We ran r²SCAN on TaNbNi [Ima2, orthorhombic] and found that its mean distance from Nb to its 15 nearest neighbours is 2.986 Å.